Calculations on the (100) facet of UIrSi3 (uranium iridium silicide) (No. 107) (4.1 Å film) with PBEsol+D3(BJ) (remark: doubtful: it includes the strain energy of another functional's geometry) yield a surface energy of 2.22 J/m². Calculations on intermetallic Pd2Pt5Au3Ag (No. 8) with r2SCAN yield a formation energy of 0.01 eV per atom. With BEEF-vdW, we obtain for tetragonal CrB (No. 141) a density of states within about 0.4 eV of the Fermi level of 0.666 states/eV per atom. Calculations on Sn substituting for Sb (site 3 of 4) in In3AlAs2Sb2 (Cm) (1 in 8) with PET-MAD-S 1.6 (machine-learned potential) yield a substitution energy of 1.03 eV. With evGW0@r²SCAN, we obtain for TlGaSe2 (thallium gallium selenide) (No. 140) a theoretical band gap of 1.14 eV. Measurements on TlGaSe2 (monoclinic, C2/c) find a band gap of 1.95 eV (indirect). Calculations on the (001) facet of Li2GeF6 (No. 136) (8.8 Å film) with HISS yield an electron affinity of 1.08 eV. With PET-OMAD-S+D3(BJ) (machine-learned potential), we obtain for Zn5Hg3Se4Te4 (Cm) a shear modulus (Hill average) of 17.71 GPa, a Young's modulus (Hill average) of 46.99 GPa, a highest zone-centre vibration of the computed cell of 225.5 cm⁻¹, an energy of mixing from Zn2SeTe and Hg2SeTe in the P3m1 structure of 12.21 meV/atom, a Poisson's ratio (Hill average) of 0.327 and a longitudinal speed of sound in a polycrystal of 3.151 km/s. With PBEsol, we obtain for Ir2O2F3 (No. 15) an elastic Debye temperature of 346.6 K. With PBEsol, we obtain for a Se_O center (3-fold site) in NaRuBi2O6 (sodium ruthenium bismuth oxide) (No. 146) (1 in 18) a substitution energy of 2.80 eV. With BLYP, we obtain for a Mo_Pd center (site 3 of 3) in vysotskite (PdS) (1 in 16) (remark: doubtful: the moment doesn't fit the electron count, so bands are partly filled on this k-mesh) a net spin moment of the cell of 3.545 μB and a largest spin moment on one atom of 2.458 μB. With PBEsol, we obtain for the (100) surface of Fe2Pt2Ni3 (C2/m) (12.2 Å film) a density of states within about 0.2 eV of the Fermi level of 0.993 states/eV per atom, a spin polarisation near the Fermi level of -61.03 % and a largest spin moment on one atom of 3.026 μB. With r2SCAN, we obtain for a neutral Vac_Hg center in Mg3HgS4 (magnesium mercury sulfide) (No. 65) (32-atom cell) (remark: doubtful: the moment doesn't fit the electron count, so bands are partly filled on this k-mesh) a net spin moment of the cell of 0.544 μB and a largest spin moment on one atom of 0.053 μB. With HSE06, we obtain for NaAcPo2 (No. 166) a formation energy of -1.39 eV per atom. With r2SCAN, we obtain for a neutral Ru_Fe center in ScRuFe2C (scandium ruthenium iron carbide) (No. 123) (30-atom cell) a density of states within about 0.4 eV of the Fermi level of 0.603 states/eV per atom, a spin polarisation near the Fermi level of -50.37 %, a net spin moment of the cell of 19.07 μB and a largest spin moment on one atom of 2.193 μB. With HSE06, we obtain for a neutral Vac_Pd center in intermetallic SrPdZnGa (No. 160) (32-atom cell, from the pure elements) (remark: doubtful: it includes the strain energy of another functional's geometry) a formation energy of 1.92 eV. With r2SCAN, we obtain for a neutral Va_V center in VB3 (vanadium boride) (No. 166) (32-atom cell) a density of states within about 0.4 eV of the Fermi level of 0.275 states/eV per atom. With LDA, we obtain for PtSSe (No. 12) (remark: doubtful: it includes the strain energy of another functional's geometry) a formation energy of -0.46 eV per atom. With r2SCAN, we obtain for the (001) surface of TiNiP (Pnma) (10.3 Å film) a work function of 3.73 eV. Calculations on a Sc_Y center in intermetallic YZnIn2 (No. 123) (1 in 8) with r2SCAN yield a substitution energy of 0.36 eV. Calculations on In substituting for Zn (site 3 of 3) in MgZn3Se3Te (R3m) (1 in 12) with HSE06 yield a theoretical widest gap near the Fermi level of 1.587 eV and a theoretical gap between filled and empty levels of 0.000 eV. With PBEsol, we obtain for intermetallic Mg3Ag2Ga9 (No. 71) a density of states within about 0.4 eV of the Fermi level of 0.291 states/eV per atom. Calculations on the (010) facet of CdSnZnO3 (cadmium tin zinc oxide) (No. 11) (6.6 Å film) with LDA yield a theoretical band gap of 0.87 eV. Calculations on In2AlGaO6 (indium aluminum gallium oxide) (No. 8) with DD-r²SCANH yield a theoretical band gap of 4.75 eV. With PET-OMAD-S (machine-learned potential), we obtain for intermetallic CaAg4ZnGa2 (No. 166) a shear modulus (Hill average) of 19.78 GPa, a Young's modulus (Hill average) of 53.86 GPa, an elastic constant C11 of 130.1 GPa, an elastic constant C12 of 69.14 GPa, an elastic constant C13 of 41.13 GPa and an elastic constant C33 of 68.19 GPa.